crystal	symmetry	case	functional	remark	result
rhombohedral lanthanum aluminum oxide	R-3c, rhombohedral	Bi on the Al site, overall spin moment 1 μB when the defect charge is +1, 0 μB when it is 0	HISS	one charge is never the lowest (negative U)	mass-weighted lattice relaxation ΔQ between the +1 and 0 charge states 4.34 amu^½ Å; largest atom displacement on changing charge state, +1/0 0.36 Å
diamond-cubic Ge	Fd-3m	C on Ge's site next to C on Ge's site, net spin 1 μB at charge -1 and 0 μB at charge -2	r2SCAN meta-GGA	the spin is unsure; the pair isn't bound at some charges; one charge would lose its carrier to a band; such barriers missed their lab check, and real ones can be far lower	E$_b$,n (classical, CC diagram, q = -1 before capture) 0.04 eV; Marcus electron-capture barrier, q = -1 0.04 eV; ΔE$_b$ for h⁺ capture (Marcus), initial charge state -2 0.44 eV
a-InGaZnO (In:Ga:Zn = 3:2:1)	-	Ga atom (bonded to 4 O; to 5 O without the defect; 3.30 Å from the defect) at interstitial H (charge -1; as a hydroxyl; nearest metals Ga at 2.3 Å, Ga at 2.5 Å, In at 2.6 Å, In at 3.1 Å and In at 3.2 Å)	r2SCAN meta-GGA	not checked against measurements; a learned potential made the glass; metals trap two of the electrons, and in HSE06 such forms are almost never as stable as charge +1; includes a lasting rearrangement of the glass; without the cell's charged background, about 0.2 eV higher per unit of positive charge; with the core hole its sign may differ	initial-state chemical shift of the Ga 1s binding energy from its mean in the defect-free film 0.17 eV; initial-state contribution to the Ga 1s binding energy shift, referenced to the same atom with no defect present -0.02 eV
amorphous In-Ga-Zn oxide (In:Ga:Zn = 5:1:3)	-	O atom (bonded to 2 In, 1 Ga and 1 Zn at 1.89 to 2.22 Å), defect-free, quenched sample 6	r2SCAN with semicore states	such values missed their lab check; a learned potential made the glass	C_Q(¹⁷O) 3.66 MHz
a 4-atom Bi cluster on a free monolayer of MoS2, with one top S in 16 missing	-	lowest form found, unreacted with the surface	rev-vdW-DF2	the same calculation in r2SCAN+rVV10 missed its lab check	binding energy per atom relative to free atoms (positive = bound) 2.55 eV
surface reaction NH$_3$* → NH$_2$* + H* over Ru(10-15) at a chd coverage of 1.2 per nm²	-	1.69 nm² cell, chd: 1,3-cyclohexadiene	harmonic transition-state theory on RPBE//rev-vdW-DF2	-	log₁₀ of the forward rate constant k$_f$ (s⁻¹) at 200 °C 1.1; log₁₀ of the forward rate constant k$_f$ (s⁻¹) at 300 °C 3.0; log₁₀ of the forward rate constant k$_f$ (s⁻¹) at 400 °C 4.4; log10 of the reverse rate coefficient in s⁻¹ per surface site at 300 °C, for unit coverages of the reacting species -1.7
orthorhombic dinickel silicide	Pnma, orthorhombic	free-standing [100] nanowire (d = 0.47 nm), modeled as a periodic Ni$_5$Si$_3$ cell of 8 atoms	RPBE on rescaled r2SCAN geometries	functionals differ widely on its moments	max. site magnetic moment 0.30 μ_B; lowest signed atom-resolved magnetic moment (positive along the largest moment) -0.01 μ_B; signed sum of atomic magnetic moments in the 8-atom cell 0.64 μ_B
clean GaAs(110) surface	-	surface As atom (bonded to 2 Ga, and to O of the adsorbate; 0.1 Å above the adsorbate-free surface's top heavy atom) beside reacted H2O2 (split into H2O (on Ga) and O (on As and Ga)), coverage = 0.74/nm2	PBEsol ΔSCF on r2SCAN+rVV10 geometries	its lab check passed, but had no case like this; its calibration, in a metal, may not carry over; other products may be lower	As 3d5/2 core-level binding energy (CLBE, from the surface's pre-adsorption vacuum level, aligned to one measured peak) 46.24 eV
α-Al$_2$O$_3$ (0001) (hydroxylated, bridging OH: 15.3 nm⁻²)	-	surface O atom (bonded to 2 Al, and to Sb of the adsorbate; accepting an H bond from O; level with the adsorbate-free surface's top heavy atom) beside the adsorbed product of the step O-H* + Sb(OEt)3 → O-Sb(OEt)2* + EtOH, coverage = 0.73/nm2	r2SCAN+rVV10	the product may have lower forms	shortest O–Al bond length 1.82 Å; maximum O–Al bond length 1.93 Å; d(O–Sb_ads) 1.94 Å; H···acceptor distance of the hydrogen bond accepted from O 2.15 Å
In-Ga-O in the amorphous phase (In:Ga at. ratio 3:1)	-	Ga atom (bonded to 5 O at 1.85 to 2.04 Å), defect-free quenched configuration #5	r2SCAN with semicore states	such values missed their lab check; a learned potential made the glass	⁷¹Ga C_Q -16.1 MHz
a-InGaZnO (In:Ga:Zn = 2:1:3)	-	O atom (bonded to 1 In, 1 Ga and 1 Zn; 2.11 Å from the defect) at interstitial H (charge +1; as a hydroxyl; nearest metals Ga at 2.5 Å, In at 2.5 Å, Ga at 2.8 Å, Zn at 2.9 Å and In at 2.9 Å)	r2SCAN meta-GGA	such values missed their lab check; a learned potential made the glass	C_Q(¹⁷O) 4.58 MHz; EFG asymmetry parameter η 0.73
clean TiN(100) surface	-	C atom (in C3H7O; bonded to 3 H and C; one of 2 alike) of the adsorbed product of the step Ti(OiPr)4 → Ti(OiPr)3* + OiPr*, coverage = 0.86/nm2	r2SCAN+rVV10	not fully relaxed in its magnetic state; the product may have lower forms	r(C-H) 1.09 Å; d(C–C) 1.53 Å; height above the topmost non-hydrogen atom of the adsorbate-free surface 4.4 Å